First-principles data

- hafnium zirconium nitride Hf3Zr2N5 (C2/m, no. 12): r2SCAN ⟨dNN⟩ (Zr site, 6-fold coordination) 2.315 Å
- SnZrTeS2Se (Cm, no. 8): r²SCAN+rVV10 ⟨dNN⟩ (Zr site, 6-fold coordination) 2.714 Å
- ZrHf2Se4Te2 (Cm, no. 8): r²SCAN+D3(BJ) ⟨dNN⟩ (Zr site, 6-fold coordination) 2.759 Å
- zirconium tin sulfide Zr4SnS10 (C2/m, no. 12): r²SCAN+D3(BJ) ⟨dNN⟩ (Zr site, 6-fold coordination) 2.565 Å
- ZrSeTe (C2/m, no. 12): rVV10 ⟨dNN⟩ (Zr site, 6-fold coordination) 2.831 Å
- TiZr3S2Se6 (C2/m, no. 12): r²SCAN+D3(BJ) ⟨dNN⟩ (Zr site, 6-fold coordination) 2.639 Å